DFT results

crystal & case & functional & remark & result \\
\hline
amorphous In-Zn-O (In:Zn = 1:3) containing one interstitial O$_2$ molecule & Fermi level at the conduction band minimum, against O2 gas & HSE06 (relaxed in HSE06) & a learned potential made the glass; not checked against measurements, and a related check on crystals missed; without dispersion & standard deviation of the formation energy across sites adjacent to voids in charge state 0 0.45 eV; standard deviation of the formation energy across sites adjacent to voids in charge state -1 0.32 eV; standard deviation of the formation energy across sites adjacent to voids in charge state -2 0.21 eV \\
amorphous In-Zn-O (In:Zn = 1:5) containing one interstitial H$_2$ molecule & Fermi level at the conduction band minimum, against H2 gas & HSE06 & a learned potential made the glass; not checked against measurements & spread (1σ) in formation energy over sites adjacent to voids for H$_2$ that stays intact at charge 0 0.05 eV \\